Simulation summary

When Ag2Al6Co6CuIr (I4mm, #107) is calculated with r²SCAN (remark: doubtful: the cell and its end members may not have kept one structure), the energy of mixing ΔE_mix (reference states: AgCo3CuAl3 and AgCo3IrAl3, both in space group P4mm) is -11.47 meV/atom.